1. OH-terminated α-cristobalite SiO2(101) with 4.9 single Si-OH groups per nm², band of the antisymmetric N-C stretch of CH3 bonded to N (mixed with the rock of CH3 bonded to N; 3 modes per cell) at the reacting site after the step Zr-O-H* + Hf(NMe2)4 → Zr-O-Hf(NMe2)3* + HNMe2 (earlier: ZrCl4 binds at O-H and loses Cl as HCl, then H2O replaces the grafted group's Cl with OH, releasing HCl (three times)), cell area 1.6 nm²: r2SCAN+rVV10 (remark: such values missed their lab check in r2SCAN+rVV10; the product may have lower forms) minimum harmonic wavenumber among the band's modes 1143 cm^-1, maximum harmonic wavenumber among the band's modes 1177 cm^-1